Calculated properties

| Compound | Symmetry | Theory | Result |
|---|---|---|---|
| cubic Mg₂Pd₆B | Fm3̄m | r²SCAN | unscreened plasma energy of free electrons 4.49 eV; lowest plasmon 13.27 eV; plasmonic quality −ε1/ε2 at 633 nm 0.35; sunlight absorbed by an opaque piece 37 %; daylight through a 10 nm film 22 %; mean interband ε2 from 800 to 2500 nm 31 |
| tetragonal Hf₂Rh₉Sn | P4/mmm | r²SCAN | unscreened plasma energy of free electrons 4.65 eV; least unscreened plasma energy over polarisations 3.88 eV; lowest plasmon 10.43 eV; plasmonic quality −ε1/ε2 at 633 nm 0.60; sunlight absorbed by an opaque piece 35 %; daylight through a 10 nm film 24 % |
| tetragonal TiMoZn₂ | P4/mmm | r²SCAN | unscreened plasma energy of free electrons 4.31 eV; least unscreened plasma energy over polarisations 3.09 eV; lowest plasmon 16.20 eV; sunlight absorbed by an opaque piece 41 %; daylight through a 10 nm film 17 %; width of hyperbolic range 0.00 eV |
| monoclinic La₃Pt₂Cu₄ | C2/m | r²SCAN | unscreened plasma energy of free electrons 3.93 eV; least unscreened plasma energy over polarisations 3.47 eV; lowest plasmon 11.54 eV; plasmonic quality −ε1/ε2 at 633 nm 0.03; sunlight absorbed by an opaque piece 42 %; daylight through a 10 nm film 34 % |
| orthorhombic La₂CuN | Cmcm | r²SCAN | unscreened plasma energy of free electrons 3.63 eV; least unscreened plasma energy over polarisations 1.79 eV; lowest plasmon 11.70 eV; sunlight absorbed by an opaque piece 52 %; daylight through a 10 nm film 39 %; width of hyperbolic range 0.00 eV |
| orthorhombic Y₆RuIr₅ | Immm | r²SCAN | unscreened plasma energy of free electrons 4.65 eV; least unscreened plasma energy over polarisations 4.38 eV; lowest plasmon 11.24 eV; plasmonic quality −ε1/ε2 at 633 nm 0.90; sunlight absorbed by an opaque piece 36 %; daylight through a 10 nm film 47 % |
| tetragonal MgRu₂Ge₂ | P4/mbm | r²SCAN | unscreened plasma energy of free electrons 4.31 eV; least unscreened plasma energy over polarisations 4.10 eV; lowest plasmon 1.13 eV; width of clear window above plasmon 0.00 eV; sunlight absorbed by an opaque piece 48 %; daylight through a 10 nm film 34 % |
| tetragonal LaCu₉Al₂ | I4₁/amd | r²SCAN | unscreened plasma energy of free electrons 4.30 eV; least unscreened plasma energy over polarisations 4.24 eV; lowest plasmon 12.60 eV; plasmonic quality −ε1/ε2 at 633 nm 1.2; sunlight absorbed by an opaque piece 26 %; daylight through a 10 nm film 37 % |
| hexagonal Hf₃Pt₃Zn₂ | P6₃/mcm | r²SCAN | unscreened plasma energy of free electrons 3.56 eV; least unscreened plasma energy over polarisations 3.39 eV; lowest plasmon 15.34 eV; plasmonic quality −ε1/ε2 at 633 nm 0.09; sunlight absorbed by an opaque piece 42 %; daylight through a 10 nm film 22 % |
| KLi4Ag3F12 | Im-3 | r²SCAN | unscreened plasma energy of free electrons 0.13 eV; lowest plasmon 4.37 eV; interband onset 2.63 eV; width of clear window above plasmon 0.00 eV; sunlight absorbed by an opaque piece 89 %; daylight through a 10 nm film 94 % |
| orthorhombic Ta₅Ru₃ | Cmmm | r²SCAN | unscreened plasma energy of free electrons 3.90 eV; least unscreened plasma energy over polarisations 3.29 eV; lowest plasmon 16.14 eV; sunlight absorbed by an opaque piece 38 %; daylight through a 10 nm film 12 %; width of hyperbolic range 0.00 eV |
| tetragonal Ca₅Au₂Sn | I4/mcm | r²SCAN | unscreened plasma energy of free electrons 2.03 eV; lowest plasmon 10.51 eV; plasmonic quality −ε1/ε2 at 633 nm 0.23; sunlight absorbed by an opaque piece 44 %; daylight through a 10 nm film 36 %; width of hyperbolic range 0.00 eV |
| tetragonal ScMgNiRh | P4mm | r²SCAN | unscreened plasma energy of free electrons 3.36 eV; least unscreened plasma energy over polarisations 2.76 eV; lowest plasmon 12.19 eV; plasmonic quality −ε1/ε2 at 633 nm 0.64; sunlight absorbed by an opaque piece 38 %; daylight through a 10 nm film 39 % |
| orthorhombic MgCu₈Zn₂ | Immm | r²SCAN | unscreened plasma energy of free electrons 7.40 eV; least unscreened plasma energy over polarisations 7.00 eV; lowest plasmon 10.90 eV; plasmonic quality −ε1/ε2 at 633 nm 3.5; sunlight absorbed by an opaque piece 16 %; daylight through a 10 nm film 44 % |
| cubic Ba₃Au₄Al₄ | I4̄3m | r²SCAN | unscreened plasma energy of free electrons 2.72 eV; lowest plasmon 10.20 eV; plasmonic quality −ε1/ε2 at 633 nm 0.29; sunlight absorbed by an opaque piece 42 %; daylight through a 10 nm film 31 %; mean interband ε2 from 800 to 2500 nm 35 |
| monoclinic Ca₃Hf₂TaN₆ | C2/m | r²SCAN | unscreened plasma energy of free electrons 3.63 eV; least unscreened plasma energy over polarisations 3.25 eV; lowest plasmon 1.44 eV; width of clear window above plasmon 1.06 eV; sunlight absorbed by an opaque piece 64 %; daylight through a 10 nm film 87 % |
| monoclinic SrPt₃Au₉ | C2/m | r²SCAN | unscreened plasma energy of free electrons 4.22 eV; least unscreened plasma energy over polarisations 3.67 eV; plasmonic quality −ε1/ε2 at 633 nm 0.18; sunlight absorbed by an opaque piece 40 %; daylight through a 10 nm film 25 %; width of hyperbolic range 0.00 eV |
| hexagonal Sm₅Ge₃C | P6₃/mcm | r²SCAN | unscreened plasma energy of free electrons 1.69 eV; least unscreened plasma energy over polarisations 0.97 eV; lowest plasmon 14.46 eV; sunlight absorbed by an opaque piece 54 %; daylight through a 10 nm film 30 %; width of hyperbolic range 0.00 eV |
| Rh4PtGa5 | P4/mmm | r²SCAN | unscreened plasma energy of free electrons 4.81 eV; least unscreened plasma energy over polarisations 4.58 eV; lowest plasmon 19.00 eV; sunlight absorbed by an opaque piece 43 %; daylight through a 10 nm film 33 %; width of hyperbolic range 0.00 eV |
| orthorhombic Mg₆Ni₂Sn | Immm | r²SCAN | unscreened plasma energy of free electrons 3.83 eV; least unscreened plasma energy over polarisations 3.56 eV; lowest plasmon 12.09 eV; plasmonic quality −ε1/ε2 at 633 nm 0.40; sunlight absorbed by an opaque piece 32 %; daylight through a 10 nm film 20 % |
| orthorhombic Ru₂SnP | Pmmn | r²SCAN | unscreened plasma energy of free electrons 3.56 eV; least unscreened plasma energy over polarisations 3.22 eV; lowest plasmon 20.74 eV; sunlight absorbed by an opaque piece 49 %; daylight through a 10 nm film 33 %; width of hyperbolic range 0.00 eV |
| Sr2Au2Ga3 | C2/m | r²SCAN | unscreened plasma energy of free electrons 3.86 eV; least unscreened plasma energy over polarisations 2.21 eV; lowest plasmon 11.68 eV; plasmonic quality −ε1/ε2 at 633 nm 0.56; sunlight absorbed by an opaque piece 40 %; daylight through a 10 nm film 38 % |
| orthorhombic YScIr₂Ga₄ | Amm2 | r²SCAN | unscreened plasma energy of free electrons 4.69 eV; least unscreened plasma energy over polarisations 4.27 eV; lowest plasmon 16.18 eV; plasmonic quality −ε1/ε2 at 633 nm 0.20; sunlight absorbed by an opaque piece 42 %; daylight through a 10 nm film 31 % |
| Hf2Rh3Zn | P-3m1 | r²SCAN | unscreened plasma energy of free electrons 3.72 eV; lowest plasmon 15.07 eV; sunlight absorbed by an opaque piece 49 %; daylight through a 10 nm film 37 %; width of hyperbolic range 0.00 eV; mean interband ε2 from 800 to 2500 nm 27 |
| orthorhombic La₅CoAu₂ | Pbam | r²SCAN | unscreened plasma energy of free electrons 2.25 eV; least unscreened plasma energy over polarisations 1.81 eV; lowest plasmon 11.17 eV; plasmonic quality −ε1/ε2 at 633 nm 0.32; sunlight absorbed by an opaque piece 38 %; daylight through a 10 nm film 25 % |
| cubic Pd₂CuGa | Fm3̄m | r²SCAN | unscreened plasma energy of free electrons 7.22 eV; plasmonic quality −ε1/ε2 at 633 nm 0.61; sunlight absorbed by an opaque piece 32 %; daylight through a 10 nm film 39 %; mean interband ε2 from 800 to 2500 nm 16 |
| orthorhombic SrAg₂In | Pnma | r²SCAN | unscreened plasma energy of free electrons 2.90 eV; least unscreened plasma energy over polarisations 2.18 eV; lowest plasmon 8.90 eV; plasmonic quality −ε1/ε2 at 633 nm 0.37; sunlight absorbed by an opaque piece 36 %; daylight through a 10 nm film 24 % |
| Y2Pd3PtIn2 | P3m1 | r²SCAN | unscreened plasma energy of free electrons 4.90 eV; least unscreened plasma energy over polarisations 3.79 eV; lowest plasmon 11.88 eV; plasmonic quality −ε1/ε2 at 633 nm 0.54; sunlight absorbed by an opaque piece 38 %; daylight through a 10 nm film 44 % |
| orthorhombic SrCuAs₂ | Cmcm | r²SCAN | unscreened plasma energy of free electrons 5.51 eV; least unscreened plasma energy over polarisations 1.39 eV; lowest plasmon 14.28 eV; sunlight absorbed by an opaque piece 45 %; daylight through a 10 nm film 49 %; width of hyperbolic range 1.12 eV |
| hexagonal CaScAl | P6₃/mmc | r²SCAN | unscreened plasma energy of free electrons 1.78 eV; least unscreened plasma energy over polarisations 1.69 eV; lowest plasmon 4.25 eV; width of clear window above plasmon 0.00 eV; plasmonic quality −ε1/ε2 at 633 nm 0.22; sunlight absorbed by an opaque piece 42 % |
| monoclinic MgCo₄Ga₁₁ | P2/m | r²SCAN | unscreened plasma energy of free electrons 2.30 eV; least unscreened plasma energy over polarisations 1.46 eV; lowest plasmon 14.60 eV; sunlight absorbed by an opaque piece 50 %; daylight through a 10 nm film 20 %; width of hyperbolic range 0.00 eV |
| tetragonal Ca₂Ni₃CuSn₄ | P4̄m2 | r²SCAN | unscreened plasma energy of free electrons 4.91 eV; least unscreened plasma energy over polarisations 4.12 eV; lowest plasmon 13.81 eV; plasmonic quality −ε1/ε2 at 633 nm 0.59; sunlight absorbed by an opaque piece 38 %; daylight through a 10 nm film 42 % |